First-principles data

| formula | symmetry | case | method | cubic anharmonicity of the forces at classical thermal amplitudes as a percentage of the harmonic term | four-phonon share of heat-carrying phonon scattering in per cent | percent of lattice heat conduction due to interband phonon tunneling |
|---|---|---|---|---|---|---|
| Ca$_4$SbNTe | Cmcm | for T = 300 K | r2SCAN+rVV10 | 16 | 7 | 5 |